Calculated properties

1. La₄PoTe₃ (Pm3̄m, cubic): LAK (remark: doubtful: it includes the strain energy of another functional's geometry) ΔE_mix vs. Fm3̄m LaPo and Fm3̄m LaTe 6.223 meV per atom
2. La4Po3Te (Pm-3m): WC (remark: doubtful: it includes the strain energy of another functional's geometry) ΔE_mix vs. Fm3̄m LaPo and Fm3̄m LaTe 5.811 meV per atom